compound  space group  case  theory  remark  Y 3d binding energy minus that of yttrium substituting for germanium in charge state -1 [eV]
alpha-quartz germanium(IV) oxide  P3₁21  fluorine–yttrium complex (F_O–Y_Ge), charge 0, atom: Y with 3 O at 2.07 to 2.08 Å and 1 F at 2.21 Å, part of the defect  HSE06 ΔSCF on r2SCAN geometries  such values missed their lab check, which had only other elements  1.34